Calculated properties

formula	case	theory	remark	result
InGaZnO₄ (amorphous, quench rate = 270 K/ps)	Ga atom (bonded to 4 O; 3.47 Å from the defect) at interstitial H (charge +1; as a hydroxyl; nearest metals Ga at 2.6 Å, Zn at 2.7 Å, In at 2.7 Å, In at 3.0 Å and In at 3.0 Å)	HSE06 on r2SCAN geometries	such values missed their lab check; a learned potential made the glass; includes a lasting rearrangement of the glass	quadrupole coupling C_Q of ⁷¹Ga 10.0 MHz
amorphous oxide with a metal composition of In:Ga:Zn = 4:1:1	Ga atom (bonded to 4 O at 1.79 to 1.92 Å), quenched, defect-free, sample ID 2	LAK on r2SCAN geometries	such values missed their lab check; a learned potential made the glass	quadrupole coupling C_Q of ⁷¹Ga 18.6 MHz
amorphous Ga2O3	Ga atom (bonded to 4 O at 1.83 to 1.90 Å), defect-free, quenched sample 2	LAK on r2SCAN geometries	such values missed their lab check; a learned potential made the glass	quadrupole coupling C_Q of ⁷¹Ga -18.2 MHz
amorphous oxide with a metal composition of In:Ga:Zn = 2:1:1	Ga atom (bonded to 5 O; 3.77 Å from the defect) at an O vacancy holding one H (charge +1; as H on metal; the missing O was bonded to 3 In and 1 Zn; nearest metals In at 1.9 Å, In at 2.2 Å, In at 2.3 Å, Ga at 3.5 Å and Zn at 3.5 Å)	HSE06 on r2SCAN geometries	such values missed their lab check; a learned potential made the glass; includes a lasting rearrangement of the glass	quadrupole coupling C_Q of ⁷¹Ga 18.9 MHz
amorphous oxide with a metal composition of In:Ga:Zn = 1:3:6	Ga atom (bonded to 4 O at 1.83 to 1.89 Å), quenched, defect-free, sample ID 2	r²SCAN	such values missed their lab check; a learned potential made the glass	quadrupole coupling C_Q of ⁷¹Ga 12.4 MHz; field-gradient asymmetry η 0.89
amorphous oxide with a metal composition of In:Ga:Zn = 1:3:2	Ga atom (bonded to 5 O at 1.83 to 2.00 Å), quenched, defect-free, sample ID 3	r²SCAN	such values missed their lab check; a learned potential made the glass	quadrupole coupling C_Q of ⁷¹Ga -11.4 MHz; field-gradient asymmetry η 0.42
amorphous ternary oxide containing indium and gallium in a mole ratio of 1 to 5	Ga atom (bonded to 5 O; 3.69 Å from the defect) at an O vacancy holding one H (charge +1; as H on metal; the missing O was bonded to 3 Ga; nearest metals Ga at 2.0 Å, Ga at 2.2 Å, Ga at 2.7 Å, Ga at 3.0 Å and Ga at 3.3 Å)	HSE06 on r2SCAN geometries	such values missed their lab check; a learned potential made the glass; includes a lasting rearrangement of the glass	quadrupole coupling C_Q of ⁷¹Ga -9.4 MHz
amorphous oxide with a metal composition of In:Ga:Zn = 3:1:2	Ga atom (bonded to 4 O; 2.79 Å from the defect) at an O vacancy holding two H (charge 0; as two H on metals; the missing O was bonded to 2 In, 1 Ga and 1 Zn; nearest metals In at 2.1 Å, In at 2.1 Å, Ga at 2.3 Å, Zn at 2.8 Å and Ga at 3.3 Å)	LAK on r2SCAN geometries	such values missed their lab check; a learned potential made the glass; includes a lasting rearrangement of the glass	quadrupole coupling C_Q of ⁷¹Ga -19.2 MHz
amorphous ternary oxide containing gallium and zinc in a mole ratio of 1 to 2	Ga atom (bonded to 5 O at 1.92 to 2.17 Å), quenched, defect-free, sample ID 2	r²SCAN	such values missed their lab check; a learned potential made the glass	quadrupole coupling C_Q of ⁷¹Ga -9.8 MHz; field-gradient asymmetry η 0.29
amorphous In-Ga oxide (In:Ga = 1:1)	Ga atom (bonded to 5 O; 3.64 Å from the defect) at an O vacancy (charge +2; the missing O was bonded to 1 In and 2 Ga; nearest metals Ga at 2.3 Å, Ga at 2.3 Å, Ga at 2.6 Å, Ga at 2.8 Å and In at 3.1 Å)	LAK on r2SCAN geometries	such values missed their lab check; a learned potential made the glass	quadrupole coupling C_Q of ⁷¹Ga -28.1 MHz
amorphous oxide with a metal composition of In:Ga:Zn = 2:3:1	Ga atom (bonded to 5 O; 2.40 Å from the defect) at an O vacancy holding two H (charge +2; as one H on metal and a hydroxyl; the missing O was bonded to 1 In and 2 Ga; nearest metals Ga at 2.0 Å, In at 2.0 Å, Ga at 2.5 Å, Zn at 3.5 Å and Ga at 3.5 Å)	r²SCAN	such values missed their lab check; a learned potential made the glass	quadrupole coupling C_Q of ⁷¹Ga -14.5 MHz; field-gradient asymmetry η 0.68